Calculated properties

r2SCAN predicts that orthorhombic LuAlSi (space group Cmcm, No. 63) has a per-atom electron population of the occupied Lu(5d) states of 2.4, an occupied Lu 5d band center relative to the Fermi level of -2.76 eV, a per-atom electron population of the occupied Lu(4f) states of 14, an occupied Lu 4f band center relative to the Fermi level of -4.83 eV, a per-atom electron population of the occupied Al(3p) states of 2.1 and an occupied Al 3p band center relative to the Fermi level of -4.37 eV.